Calculated properties

Al5P2SbAs2 (C2) by vdW-DF-C09 -> energy of mixing from Al5P2As3 and Al5P2Sb3 in the C2 structure 8.310 meV/atom